rev-vdW-DF2//r2SCAN+rVV10 predicts that the reaction [C5H5N]* + Ru(dmbd)(CO)3 → [C5H5N]Ru(dmbd)(CO)2* + CO (Ru(dmbd)(CO)3 = tricarbonyl(2,3-dimethylbutadiene)ruthenium) at a full inhibitor layer of pyridine (bound by pyridine → pyridine*; 2.5 per nm²) on bare Ru(0001) (1.57 nm² cell) (remark: not checked against measurements; from a constrained structure, not a true saddle) has a transition-state energy relative to the separated reactants of 1.06 eV and an E$_a$ from the adsorbed state of 1.67 eV.
HISS gives an O vacancy with added N near the interface of amorphous HfO2 on amorphous In2O3 (5.4 Å into the amorphous HfO2 from interface 1) (remark: one site in one model; not checked against measurements) a nitrogen binding energy (positive when bound, relative to the free atom) for a charge-conserving reaction at q = 0 of 5.40 eV.
optB88-vdW//rev-vdW-DF2 gives an adlayer of acac on Ni/Si-terminated NiSi(010) (axes b < a < c) (1.73 nm² cell, acac: acetylacetonate) (remark: not checked against measurements; a forced packing, past saturation) a ΔE$_f$ per adsorbate at θ = 4.0 nm⁻² (ref. CH$_4$(g), H$_2$O(g), H$_2$(g)) of 3.78 eV and a ΔE$_f$ per adsorbate at θ = 4.6 nm⁻² (ref. CH$_4$(g), H$_2$O(g), H$_2$(g)) of 4.16 eV.
LAK on r2SCAN geometries gives an In atom (bonded to 5 O; 2.66 Å from the defect) at interstitial H (charge +1; as a hydroxyl; nearest metals Ga at 2.5 Å, In at 2.7 Å, In at 2.7 Å, In at 2.8 Å and Zn at 3.1 Å) in low-density a-InGaZnO$_4$ model with ρ = 5.53 g·cm⁻³ (remark: such values missed their lab check, which had only other elements; a learned potential made the glass) a ¹¹⁵In NQCC (C_Q) of 96 MHz.